Calculated properties

rev-vdW-DF2 gives HCl* on C-precovered Mo(110), 5.3 C nm⁻² (periodic surface cell of 1.12 square nanometres) (remark: an adsorbed state may be short-lived; the layer has a lower arrangement that the search missed) a total net Bader charge summed over the adsorbate atoms of 0.01 e, an adsorption-induced work function change of -0.43 eV and a highest adsorbate normal-mode frequency (harmonic approximation) of 2674 cm^-1.

r2SCAN-D4/SMD//B3LYP-D4 gives the aqueous cleavage of the Si-Si bond of SiH(OH)-Si on an edge of a ten-atom cage cut from silicon and capped with H, as on a (100) face (a cluster model of silicon) by HF (3 further explicit waters, etchant at 1 mol/L, associative path) (remark: this method missed its lab check; the change with temperature is unreliable) a lg(k/s⁻¹) per bond from Eyring theory at 80 °C and c(etchant) = 1 mol/L of 1.2.